r2SCAN with independent particles and HSE06's gap, where absorption reaches 1 per μm gives Rb3BN2 (space group C2/c, no. 15) (gap: HSE06, wavelength: 589, thickness: 500) (remark: by direct transitions alone, 0.96 eV above the indirect gap) a photon energy at which absorption reaches 1 per μm of 3.44 eV.

r2SCAN with independent particles and HSE06's gap, where absorption reaches 1 per μm gives NbOBr2 (space group P-1, no. 2) (gap: HSE06, wavelength: 589, thickness: 500) (remark: by direct transitions alone, 0.31 eV above the indirect gap) a photon energy at which absorption reaches 1 per μm of 2.07 eV.

r2SCAN+rVV10 with independent particles and HSE06's gap, where absorption reaches 1 per μm gives SeBr2Cl2 (space group I-42m, no. 121) (remark: by direct transitions alone, 0.16 eV above the indirect gap) a photon energy at which absorption reaches 1 per μm of 3.42 eV.

r2SCAN with independent particles and HSE06's gap, where absorption reaches 1 per μm gives Zn3Al4Zr3N10 (space group R3m) (gap: HSE06, wavelength: 589, thickness: 500) (remark: by direct transitions alone, 1.02 eV above the indirect gap) a photon energy at which absorption reaches 1 per μm of 3.43 eV.

r2SCAN+D4 with independent particles and r2SCAN+D4's gap, where absorption reaches 1 per μm predicts that MoS2 (space group P-6m2, no. 187) (remark: by direct transitions alone, 0.45 eV above the indirect gap) has a photon energy at which absorption reaches 1 per μm of 1.78 eV.

r2SCAN with independent particles and G0W0's gap, where absorption reaches 1 per μm gives LiTaMoO6 (space group P-421m, no. 113) (remark: by direct transitions alone, 0.62 eV above the indirect gap) a photon energy at which absorption reaches 1 per μm of 4.74 eV.

r2SCAN with independent particles and r2SCAN's gap, where absorption reaches 1 per μm predicts that Mg2CoH5 (space group I4mm, no. 107) (remark: by direct transitions alone, 1.40 eV above the indirect gap) has a photon energy at which absorption reaches 1 per μm of 1.59 eV.

r2SCAN with independent particles and HSE06's gap, where absorption reaches 1 per μm predicts that wolframite-type MgWO4 (remark: by direct transitions alone, 0.07 eV above the indirect gap) has a photon energy at which absorption reaches 1 per μm of 4.95 eV.

r2SCAN+rVV10 with independent particles and r2SCAN+rVV10's gap, where absorption reaches 1 per μm predicts that BiSeBr (space group Pnma, no. 62) (remark: by direct transitions alone, 0.15 eV above the indirect gap) has a photon energy at which absorption reaches 1 per μm of 2.02 eV.

r2SCAN with independent particles and r2SCAN's gap, where absorption reaches 1 per μm gives Mn7CuSi13 (space group Cc) (gap: own, wavelength: 2000, thickness: 500) (remark: by direct transitions alone, 0.21 eV above the indirect gap) a photon energy at which absorption reaches 1 per μm of 0.75 eV.

an independent-particle absorption spectrum (r2SCAN, shifted to HSE06's gap) predicts that wurtz-stannite Ag2CdGeS4 has a photon energy at which absorption reaches 1 per μm of 1.94 eV, an electronic permittivity by independent particles of 5.95, a long-wave birefringence by independent particles of 0.075, a long-wave refractive index by independent particles of 2.44, a spread of the onset of absorption between polarisations of 0.32 eV and a theoretical height of the onset of absorption above the band gap of 0.18 eV.

r2SCAN with independent particles and HSE06's gap, where absorption reaches 1 per μm predicts that NaSbO2 (space group C2/c, no. 15) (remark: by direct transitions alone, 0.41 eV above the indirect gap) has a photon energy at which absorption reaches 1 per μm of 2.73 eV.

an independent-particle absorption spectrum (r2SCAN+D4, shifted to HSE06's gap) gives WOCl4 (space group I4, no. 79) (remark: by direct transitions alone, 0.13 eV above the indirect gap) a photon energy at which absorption reaches 1 per μm of 3.06 eV.

r2SCAN with independent particles and HSE06's gap, where absorption reaches 1 per μm gives NaInZrBr6 (space group R3) (gap: HSE06, wavelength: 589, thickness: 500) (remark: by direct transitions alone, 0.11 eV above the indirect gap) a photon energy at which absorption reaches 1 per μm of 2.85 eV.

r2SCAN+rVV10 with independent particles and G0W0's gap, where absorption reaches 1 per μm gives AlGeO3 (space group P-31m) a photon energy at which absorption reaches 1 per μm of 6.36 eV.

r2SCAN+rVV10 with independent particles and HSE06's gap, where absorption reaches 1 per μm predicts that Li3AgS2 (space group Ibam, no. 72) (gap: HSE06, wavelength: 589, thickness: 500) has a photon energy at which absorption reaches 1 per μm of 3.73 eV.

r2SCAN with independent particles and HSE06's gap, where absorption reaches 1 per μm predicts that Rb2CdO2 (space group Pbcn, no. 60) (remark: by direct transitions alone, 0.11 eV above the indirect gap) has a photon energy at which absorption reaches 1 per μm of 2.79 eV.

r2SCAN with independent particles and LAK's gap, where absorption reaches 1 per μm gives RaSrSi (space group Pnma, no. 62) (gap: own, wavelength: 589, thickness: 500) a photon energy at which absorption reaches 1 per μm of 0.41 eV.

r2SCAN+rVV10 with independent particles and r2SCAN+rVV10's gap, where absorption reaches 1 per μm predicts that CsSiBr3 (space group R3m, no. 160) has a photon energy at which absorption reaches 1 per μm of 1.18 eV.

r2SCAN+rVV10 with independent particles and G0W0's gap, where absorption reaches 1 per μm predicts that NbTeI (space group R3m, no. 160) (remark: by direct transitions alone, 0.57 eV above the indirect gap) has a photon energy at which absorption reaches 1 per μm of 1.58 eV.

r2SCAN+rVV10 with independent particles and HSE06's gap, where absorption reaches 1 per μm predicts that In3Ta3O6(BO3)2 (space group P-62m, no. 189) (remark: by direct transitions alone, 0.79 eV above the indirect gap) has a photon energy at which absorption reaches 1 per μm of 2.97 eV.

r2SCAN+rVV10 with independent particles and G0W0's gap, where absorption reaches 1 per μm predicts that Zn4SbPI2 (space group I-4, no. 82) (gap: G0W0, wavelength: 1550, thickness: 500) has a photon energy at which absorption reaches 1 per μm of 2.66 eV.

r2SCAN+rVV10 with independent particles and HSE06's gap, where absorption reaches 1 per μm gives Cs2K4HgS3 (space group R3m, no. 160) (gap: HSE06, wavelength: 589, thickness: 500) a photon energy at which absorption reaches 1 per μm of 1.88 eV.

PBE with independent particles and HSE06's gap, where absorption reaches 1 per μm predicts that Cs3Ag3Sb2 (space group R-3m, no. 166) (gap: HSE06, wavelength: 589, thickness: 500) (remark: by direct transitions alone, 0.12 eV above the indirect gap) has a photon energy at which absorption reaches 1 per μm of 2.01 eV.